Calculated properties

DFT-r2SCAN gives a Ga atom (bonded to 3 O and 1 H; to 4 O without the defect; 1.84 Å from the defect) at an O vacancy holding one H (charge +1; as H on metal; the missing O was bonded to 2 Ga and 1 Zn; nearest metals Ga at 1.7 Å, Ga at 1.8 Å, Zn at 3.4 Å, Ga at 3.9 Å and In at 3.9 Å) in InGaZnO4 in a low-density amorphous state at 5.24 g/cm³ (remark: such values missed their lab check; a learned potential made the glass) a quadrupole coupling C_Q of ⁷¹Ga of 33.3 MHz and a field-gradient asymmetry η of 0.30.